Ni5Pt3 [P4/mmm] was studied in BEEF-vdW, where its heat of formation equals -0.1 eV per atom.

Within PET-OMat-S (machine-learned potential), H6IrY [R-3m] (remark: without LO-TO splitting) is found to have a highest optical phonon frequency at Γ of 2172 1/cm.

B2Co9Ge4 [I-42m] (+4.5% uniaxial deformation along [001]) was studied in SevenNet-0 (machine-learned potential), where its mean atomic volume equals 11 Å^3/atom.

Within DFT (r2SCAN), GaInMgO6Zn2 [Pm] (+1.5% (001) biaxial strain) is found to have a mean atomic volume of 12 Å^3/atom.

Within DFT (r2SCAN), LuInSn2 [P4/nmm] is found to have a D_calc of 8.903 g/cm3, a mean nearest-neighbour distance of 3.121 Å, a cell length a of 4.405 Å, a c-axis lattice parameter of 10.13 Å and an average In-site bond length (12 nearest neighbors) of 3.259 Å.

CaSbSe3 [R-3] was studied in PBE0-1/3, where its calculated smallest valence-to-conduction band gap at the same k-point equals 3.486 eV.

Within DFT (r2SCAN), Y2GeC [P63/mmc] is found to have a mean density of states in a window of roughly ±0.2 eV centred on E_F of 0.194 states/eV per atom, a Voigt–Reuss–Hill shear modulus of 59.37 GPa, a modulus of elasticity (Hill average) of 145.6 GPa, an elastic modulus C11 of 164.9 GPa, an elastic modulus C12 of 55.74 GPa and an elastic modulus C13 of 41.67 GPa.

HfNbO6Sr2 [P4/mmm] was studied in MACE-MPA-0 (machine-learned potential), where its heat of formation equals -3.2 eV per atom.

C7H5Br2NO2 [P-1] (-1.5% uniaxial deformation along [001]) was studied in SG4, where its calculated smallest valence-to-conduction band gap at the same k-point equals 2.727 eV.

Within DFT (r2SCAN), Pt2Tl3 [P-3m1] is found to have an elastic modulus C33 of 160.6 GPa, an elastic modulus C44 of 27.29 GPa, a ν (Hill average) of 0.403, a speed of sound (longitudinal, polycrystalline) of 2.749 km/s, a transverse elastic wave velocity in the polycrystal of 1.107 km/s and a θ_D from elastic constants of 132.5 K.

Within hybrid DFT (HSE06), FePd5Sb [P4/mmm] (-0.75% uniaxial deformation along [110]) is found to have a calculated VBM–CBM gap of 0.0 eV.

C4H16Cl4FeN2 [P21/c] (under an applied pressure of 2 GPa) was studied in HSE06+D3(BJ), where its maximum spin magnetic moment on a single atom equals 3.586 Bohr magnetons.